Calculated properties

When the reaction ScCp2Cl* + Al(N(CH3)2)2* → ScCp2* + Al(N(CH3)2)2Cl* on Al/Sc-terminated Al3Sc(111) is calculated with rev-vdW-DF2, the d(Sc–Cl) at the transition state for the bond being cleaved is 2.71 Å, the chlorine-aluminum distance in the activated complex (bond being formed) is 3.02 Å, the absolute value of the transition-state imaginary frequency, frozen slab is 72 cm-1 and the ZPE difference between transition state and initial state is -0.03 eV.